## O-deficient Mg-doped monoclinic ZrO$_2$ (P21/c), 3.12% of cations replaced by Mg, 1.56% of O sites vacant to balance the dopant and 1.56% more vacant and uncompensated, fully relaxed Zr$_{31}$MgO$_{62}$ supercell, one special quasi-random structure
DFT (PBEsol) results
remark: not checked against measurements
energy relative to the polar Pca21 phase: -44.3 meV per formula unit

## La-substituted m-phase HfO$_2$ (P21/c), cation-site fraction 12.5%, compensating vacancies on 3.12% of the O sites, dopants clustered on neighbouring sites, no external stress, supercell composition Hf$_{28}$La$_4$O$_{62}$
DFT-LDA results
remark: not checked against measurements; the polar phase is strongly distorted
energy relative to the polar Pca21 phase: -7.5 meV per formula unit

## antipolar orthorhombic (Pbca) Hf0.5Zr0.5O2 with Sr on 3.12% of the cation sites, compensating vacancies on 1.56% of the O sites and uncompensated vacancies on 1.56% of the O sites, stress-free, one quasi-random Zr16Hf15SrO62 cell
DFT (r2SCAN) results
remark: not checked against measurements
energy relative to the polar Pca21 phase: -17.0 meV per formula unit

## tetragonal (P42/nmc) Hf0.5Zr0.5O2 with Mg on 6.25% of the cation sites and W on 6.25% of the cation sites, stress-free, one quasi-random Hf14Zr14Mg2W2O64 cell
r²SCAN+rVV10 results
remark: this method missed its lab check; the tetragonal cell is distorted, and is tetragonal only on average
energy relative to the polar Pca21 phase: 25.5 meV per formula unit

## Si,Ce co-doped antipolar orthorhombic Pbca HfO$_2$ with 3.12% Si and 3.12% Ce on the cation sites, fully relaxed Hf$_{30}$SiCeO$_{64}$ supercell, one special quasi-random structure
r²SCAN+rVV10 results
remark: not checked against measurements
energy relative to the polar Pca21 phase: -4.2 meV per formula unit

## Ba/Mo co-doped orthorhombic Pbcn HfO$_2$ with 6.25% Ba and 6.25% Mo on the cation sites, fully relaxed Hf$_{28}$Ba$_2$Mo$_2$O$_{64}$ supercell, one special quasi-random structure
DFT (PBEsol) results
remark: not checked against measurements
energy relative to the polar Pca21 phase: 9.8 meV per formula unit

## HfO$_2$:La,P (3.12 and 3.12 cat%, respectively) in the monoclinic P21/c phase, fully relaxed Hf$_{30}$LaPO$_{64}$ supercell, one special quasi-random structure
DFT (PBEsol) results
remark: not checked against measurements
energy relative to the polar Pca21 phase: -45.3 meV per formula unit

## Na-doped monoclinic ZrO$_2$ (P21/c) with Na on 6.25% of cation sites and charge-compensating vacancies on 4.69% of O sites, fully relaxed Zr$_{30}$Na$_2$O$_{61}$ supercell, one special quasi-random structure
DFT (r2SCAN) results
remark: not checked against measurements
energy relative to the polar Pca21 phase: -54.7 meV per formula unit

## antipolar orthorhombic (Pbca) HfO2 with Y on 6.25% of the cation sites and P on 6.25% of the cation sites, stress-free, one quasi-random Hf28Y2P2O64 cell
DFT (PBEsol) results
remark: not checked against measurements
energy relative to the polar Pca21 phase: 11.8 meV per formula unit

## ZrO$_2$:Mg,W (3.12 and 3.12 cat%, respectively) in the monoclinic P21/c phase, fully relaxed Zr$_{30}$MgWO$_{64}$ supercell, one special quasi-random structure
r²SCAN+rVV10 results
remark: not checked against measurements
energy relative to the polar Pca21 phase: -32.9 meV per formula unit

## Pr-doped antipolar orthorhombic Pbca HfO$_2$ with 12.5% Pr on the cation sites and 3.12% charge-compensating O vacancies on the O sites, fully relaxed Hf$_{28}$Pr$_4$O$_{62}$ supercell, one special quasi-random structure
DFT (PBEsol) results
remark: not checked against measurements; the polar phase is strongly distorted
energy relative to the polar Pca21 phase: -1.5 meV per formula unit

## Mg,W co-doped antipolar orthorhombic Pbca HfO$_2$ with 3.12% Mg and 3.12% W on the cation sites, fully relaxed Hf$_{30}$MgWO$_{64}$ supercell, one special quasi-random structure
DFT (r2SCAN) results
remark: not checked against measurements
energy relative to the polar Pca21 phase: -15.0 meV per formula unit

## Cr-doped monoclinic HfO$_2$ (P21/c) with Cr on 12.5% of cation sites and charge-compensating vacancies on 3.12% of O sites, fully relaxed Hf$_{28}$Cr$_4$O$_{62}$ supercell, one special quasi-random structure
HSE06 on r²SCAN+rVV10 geometries results
remark: not checked against measurements
energy relative to the polar Pca21 phase: -75.4 meV per formula unit

## Tm-doped antipolar orthorhombic Pbca ZrO$_2$ with 6.25% Tm on the cation sites and 1.56% charge-compensating O vacancies on the O sites, fully relaxed Zr$_{30}$Tm$_2$O$_{63}$ supercell, one special quasi-random structure
DFT (r2SCAN) results
remark: not checked against measurements
energy relative to the polar Pca21 phase: -5.9 meV per formula unit

## HfO$_2$ in the tetragonal P42/nmc phase with 12.5% aluminum and 6.25% molybdenum substitution on the cation sublattice, fully relaxed Hf$_{26}$Al$_4$Mo$_2$O$_{64}$ supercell, one special quasi-random structure
r²SCAN+rVV10 results
remark: this method missed its lab check; the tetragonal cell is distorted, and is tetragonal only on average
energy relative to the polar Pca21 phase: -37.9 meV per formula unit

## P42/nmc HfO$_2$ with S replacing 3.12% of the anions, no external stress, supercell composition Hf$_{32}$O$_{62}$S$_2$
HSE06 on r²SCAN+rVV10 geometries results
remark: the same calculation in r2SCAN+rVV10 missed its lab check; the tetragonal cell is distorted, and is tetragonal only on average
energy relative to the polar Pca21 phase: 48.7 meV per formula unit

## monoclinic (P21/c) Hf0.5Zr0.5O2 with Al on 6.25% of the cation sites and H on 3.12% of the anion sites, stress-free, one quasi-random Hf15Zr15Al2O62H2 cell
HSE06 on r²SCAN+rVV10 geometries results
remark: not checked against measurements
energy relative to the polar Pca21 phase: -58.0 meV per formula unit

## non-polar orthorhombic (Pbcn) Hf0.5Zr0.5O2 with Sc on 3.12% of the cation sites and H on 1.56% of the anion sites, stress-free, one quasi-random Zr16Hf15ScO63H cell
r²SCAN+rVV10 results
remark: not checked against measurements
energy relative to the polar Pca21 phase: 95.4 meV per formula unit

## antipolar orthorhombic (Pbca) Hf0.25Zr0.75O2 with La on 6.25% of the cation sites and compensating vacancies on 1.56% of the O sites, stress-free, one quasi-random Zr23Hf7La2O63 cell
HSE06 on r²SCAN+rVV10 geometries results
remark: not checked against measurements
energy relative to the polar Pca21 phase: -2.4 meV per formula unit

## Y-doped antipolar orthorhombic Pbca Hf$_{0.25}$Zr$_{0.75}$O$_2$ with 12.5% Y on the cation sites and 3.12% charge-compensating O vacancies on the O sites, fully relaxed Zr$_{21}$Hf$_7$Y$_4$O$_{62}$ supercell, one special quasi-random structure
r²SCAN+rVV10 results
remark: not checked against measurements; a more distorted form of the stress-free polar phase is lower
energy relative to the polar Pca21 phase: -20.9 meV per formula unit

## non-polar orthorhombic (Pbcn) HfO2 with Se on 3.12% of the anion sites, no external stress, supercell composition Hf$_{32}$O$_{62}$Se$_2$
r²SCAN+rVV10 results
remark: not checked against measurements
energy relative to the polar Pca21 phase: 15.7 meV per formula unit

## m-phase Hf$_{0.75}$Zr$_{0.25}$O$_2$ (P21/c) with a silicon content of 3.12% of all cations, fully relaxed Hf$_{23}$Zr$_8$SiO$_{64}$ supercell, one special quasi-random structure
DFT-LDA results
remark: not checked against measurements
energy relative to the polar Pca21 phase: -45.6 meV per formula unit

## Sc/Cl co-doped ZrO$_2$ (antipolar o-phase, Pbca, 3.12% Sc on cation sites, 1.56% Cl on anion sites), fully relaxed Zr$_{31}$ScO$_{63}$Cl supercell, one special quasi-random structure
DFT-LDA results
remark: not checked against measurements
energy relative to the polar Pca21 phase: -14.3 meV per formula unit

## tetragonal P42/nmc Hf$_{0.5}$Zr$_{0.5}$O$_2$ with Tb substituting 18.8% of the cation sites and charge-compensating vacancies on 4.69% of the O sites, fully relaxed Hf$_{13}$Zr$_{13}$Tb$_6$O$_{61}$ supercell, one special quasi-random structure
DFT (r2SCAN) results
remark: the same calculation in r2SCAN+rVV10 missed its lab check; the polar phase is strongly distorted; a more distorted form of the stress-free polar phase is lower; the tetragonal cell is distorted, and is tetragonal only on average; nearer to cubic than to tetragonal
energy relative to the polar Pca21 phase: -71.1 meV per formula unit